With r2SCAN meta-GGA, we obtain for Ag2Co8Ni [C2/m] a ΔEf of 0.19 eV/atom. With r2SCAN meta-GGA, we obtain for SrIrRu [Imma] a ΔEf of 0.01 eV/atom. Calculations on TiZnSn [P6_3/mmc] with DFT (PBEsol) yield a ΔEf of -0.16 eV/atom. Calculations on Co6HfGe4 [P-6m2] with vdW-DF2 yield a ΔEf of -0.09 eV/atom.